## triclinic C14H12O8S4 in P-1
DD-r²SCANH results
theoretical minimum direct band gap: 2.774 eV

## tetragonal Ca3V2O7 in I4/mmm, fixed Sr3V2O7 cell
r2SCAN meta-GGA results
magnetic moment: 0.17 Bohr magnetons per atom